Compound & Symmetry & Case & Functional & Result \\
\hline
rhombohedral InAlPSb & R3m & +1% biaxial strain in the (0001) plane & LDA & lattice parameter a 4.229 Å; cell parameter along the c axis 20.80 Å; crystallographic density Dx 4.556 g/cm3; mean nearest-neighbor separation 2.549 Å; shortest Al–X distance (X in the first shell) 2.514 Å; maximum distance from Al to its first-shell neighbors 2.638 Å \\
orthorhombic strontium orthoplumbate & Pbam & +1.5% uniaxial strain along [100] & PBEsol & elastic strain energy 1.443 meV/atom; σ_uniaxial (tensile > 0) 2.137 GPa \\
hexagonal hafnium nickel silicide (Hf₂Ni₃Si) & P6₃/mmc & - & PBE & magnetization M 0.0 Bohr magnetons per atom \\
rhombohedral hafnium titanium niobium nitride (HfTi₂Nb₂N₅) & R3̄m & +2.4% uniaxial strain along [11-20] & PET-MAD-S 1.6 (machine-learned potential) & elastic strain energy 4.666 meV/atom; σ_uniaxial (tensile > 0) 5.995 GPa \\